Computed values

| formula | space group | system | theory | remark | DOS within ~0.4 eV of EF [states/eV per atom] |
|---|---|---|---|---|---|
| Si2CGe | Pmc2_1, No. 26 | - | GFN1-xTB (tight binding) | - | 0.064 |
| IrPd | Fddd, No. 70 | - | DFT-LDA | - | 1.186 |
| V2WMoSi8 | P2/m | Bi substituting for Si (next to 1 Mo, 5 Si, 2 V and 2 W), 1 in 16 | hybrid DFT (HSE06) | - | 0.253 |
| Mo4Co3 | P6/mmm | V substituting for Mo (14-fold site), 25% V | r²SCAN+rVV10 | doubtful | 0.920 |
| SrMg5 | P4/mmm, No. 123 | Zr-on-Sr substitution, 1 in 9 | DFT (PBEsol) | doubtful | 0.492 |
| HfRhGe | P31m, No. 157 | Zn-on-Ge substitution (next to 3 Hf and 6 Rh), 1 in 9 | DFT (r2SCAN) | - | 0.531 |
| TiHfCN | P4/mmm, No. 123 | - | DFT (PBEsol) | - | 0.283 |
| Hf3MoC2Si2 | P3m1, No. 156 | - | TASK | - | 0.266 |
| Zr2Ti3NbN6 | Pm, No. 6 | - | r²SCAN+rVV10 | - | 0.386 |
| AgTeF6 | P-31c, No. 163 | O-on-F substitution, 1 in 24 | SOGGA | - | 0.162 |
| Mg3Y3PdCuAl | P3, No. 143 | neutral Y self-interstitial, 27-atom cell | DFT (r2SCAN) | - | 0.596 |
| Zr3V3C | Fd-3m, No. 227 | Sn-on-vanadium substitution (site 2 of 2), 1 in 12 | DFT (PBEsol) | - | 1.172 |
| ZrTi2Te6 | P-31m, No. 162 | Ta-on-Ti substitution, 1 in 6 | r²SCAN-L | - | 0.486 |
| LaIr3Ni2 | P6/mmm, No. 191 | - | BEEF-vdW | - | 0.926 |
| Hf3Zr13W2P18 | C2 | close pair | hybrid DFT (HSE06) | - | 0.420 |
| Zr2TaSe6 | - | two-dimensional structure | DFT (r2SCAN) | - | 0.389 |